Simulation summary

[r2SCAN+rVV10] C10H8Br2CuI2N2 (space group C2/c): magnetic moment = 0.00 μ_B/atom
[r²SCAN] Ba8Cr3N8 (space group C2/m): conduction-band density-of-states effective mass = 4.6 m₀, Nc at room temperature = 2.5e+20 per cm³, energy separation to the next conduction band of the same spin = 0.03 eV, valence-band hole effective mass = 2.1 m₀, mdh* = 2.7 m₀, NV (300 K) = 1.1e+20 per cm³